DFT results

* RuCo [R-3m]: PBEsol (remark: not the ground state) lattice parameter a 2.581 Å, unit-cell edge length c 12.38 Å, ρ_calc 11.16 g/cm3, average nearest-neighbour interatomic distance 2.545 Å, shortest interatomic distance involving Ru 2.545 Å
* PtFe2 [C2/m]: PBE formation enthalpy -0.08 eV/atom
* NaBiS2 [Cccm]: r2SCAN+D3(BJ) (remark: doubtful) electron effective mass m* 0.20 m0
* SnSiO4 [Cmmm], +1% biaxial strain in the (001) plane: PBEsol cell volume per atom 10.1 A^3/atom
* Al3P2As [Imm2]: PBEsol B_0 82 GPa
* Bi3SbSeTe5 [Cm]: PBE calculated band-gap energy 0.41 eV
* Ti4CoAlN2 [P-6m2], +1.5% uniaxial strain along [0001]: r²SCAN cell volume per atom 12.4 A^3/atom
* GeSb2Se4, free-standing 2D crystal: PET-MAD-S 1.6 (machine-learned potential) formation enthalpy -0.20 eV/atom